Crystal; Space group; Functional; Remark; Result
Fe-Pd-Mn-Co compound Fe2PdMn2Co4; C2/m; DFT (PBEsol); doubtful; "crystal density 9.533 g/cm³; average nearest-neighbour interatomic distance 2.403 Å; lattice constant a 7.845 Å; b-axis lattice constant 3.529 Å; unit cell dimension c 7.464 Å; β angle of the conventional unit cell 108.2 deg"
Hf-Zr-Fe compound HfZr2Fe; Cmc21; DFT (r2SCAN); -; "crystal density 8.811 g/cm³; average nearest-neighbour interatomic distance 2.567 Å; lattice constant a 3.251 Å; b-axis lattice constant 10.91 Å; unit cell dimension c 8.856 Å; Zr–neighbour distance averaged over the 2 closest atoms 2.585 Å"
Ga2SiSe; I-42d; DFT (r2SCAN); -; "crystal density 4.419 g/cm³; average nearest-neighbour interatomic distance 2.428 Å; lattice constant a 5.680 Å; unit cell dimension c 11.48 Å; Si–neighbour distance averaged over the 4 closest atoms 2.384 Å"
ThNp3O4Se4; I4mm; DFT (PBEsol); -; "crystal density 10.61 g/cm³; average nearest-neighbour interatomic distance 2.531 Å; lattice constant a 5.467 Å; unit cell dimension c 13.85 Å; Np–neighbour distance averaged over the 4 closest atoms 2.293 Å; Th–neighbour distance averaged over the 4 closest atoms 2.380 Å"
Ta-Mo compound TaMo2; Fd-3m; DFT (r2SCAN); -; "crystal density 12.18 g/cm³; average nearest-neighbour interatomic distance 2.770 Å; lattice constant a 7.408 Å; Mo–neighbour distance averaged over the 6 closest atoms 2.619 Å"
Ta-Pd-In compound TaPd9In2; I4/mmm; DFT (r2SCAN); -; "crystal density 12.07 g/cm³; average nearest-neighbour interatomic distance 2.753 Å; lattice constant a 5.623 Å; unit cell dimension c 23.81 Å; In–neighbour distance averaged over the 12 closest atoms 2.822 Å"
Rb4Cd4O2SeS3; P1; hybrid DFT (HSE06); -; "crystal density 4.501 g/cm³; average nearest-neighbour interatomic distance 2.496 Å; lattice constant a 6.899 Å; b-axis lattice constant 7.407 Å; unit cell dimension c 8.434 Å; Se–neighbour distance averaged over the 3 closest atoms 2.714 Å"
In2Ga2B4AsP7; P1; DFT (PBEsol); -; "crystal density 4.388 g/cm³; average nearest-neighbour interatomic distance 2.098 Å; lattice constant a 6.180 Å; b-axis lattice constant 7.097 Å; unit cell dimension c 7.331 Å; mean shortest distance from As to any other atom 2.100 Å"
Ca-Ni-Pd-Ga compound CaNi3PdGa6; Amm2; DFT (r2SCAN); -; "crystal density 7.357 g/cm³; average nearest-neighbour interatomic distance 2.499 Å; lattice constant a 3.918 Å; b-axis lattice constant 7.001 Å; unit cell dimension c 12.19 Å; Pd–neighbour distance averaged over the 8 closest atoms 2.603 Å"
SnC5Si2; I-4; DFT (r2SCAN); -; "crystal density 4.750 g/cm³; average nearest-neighbour interatomic distance 1.768 Å; lattice constant a 4.349 Å; unit cell dimension c 8.683 Å; C–neighbour distance averaged over the 4 closest atoms 1.845 Å"
Ca2SiTe3Se; Amm2; DFT (PBEsol); -; "crystal density 4.298 g/cm³; average nearest-neighbour interatomic distance 2.746 Å; lattice constant a 3.974 Å; b-axis lattice constant 11.81 Å; unit cell dimension c 9.381 Å; mean shortest distance from Se to any other atom 2.627 Å"
Ti2MoCoIr2Si3; Amm2; DFT (r2SCAN); -; "crystal density 9.620 g/cm³; average nearest-neighbour interatomic distance 2.429 Å; lattice constant a 3.745 Å; b-axis lattice constant 10.65 Å; unit cell dimension c 6.226 Å; Co–neighbour distance averaged over the 12 closest atoms 2.664 Å"
Ba-Sn-Bi compound Ba2SnBi2; C2/m; DFT (r2SCAN); -; "crystal density 6.724 g/cm³; average nearest-neighbour interatomic distance 3.191 Å; lattice constant a 13.37 Å; b-axis lattice constant 4.816 Å; unit cell dimension c 13.52 Å; β angle of the conventional unit cell 112.9 deg"
ordered Mg0.25Cd0.75S0.75Se0.25; Pmmm; DFT (r2SCAN); -; "crystal density 5.454 g/cm³; average nearest-neighbour interatomic distance 2.705 Å; lattice constant a 3.866 Å; b-axis lattice constant 5.467 Å; unit cell dimension c 7.732 Å; Cd–neighbour distance averaged over the 6 closest atoms 2.743 Å"
titanium ruthenium bismuth oxide (TiRuBi2O8); Amm2; DFT (r2SCAN); -; "crystal density 7.370 g/cm³; average nearest-neighbour interatomic distance 1.982 Å; lattice constant a 5.536 Å; b-axis lattice constant 3.825 Å; unit cell dimension c 14.79 Å; Ru–neighbour distance averaged over the 6 closest atoms 1.905 Å"
ordered Sc0.75Ga0.25N; C2/c; DFT (r2SCAN); -; "crystal density 4.914 g/cm³; average nearest-neighbour interatomic distance 2.192 Å; lattice constant a 10.83 Å; b-axis lattice constant 6.315 Å; unit cell dimension c 5.446 Å; β angle of the conventional unit cell 109.0 deg"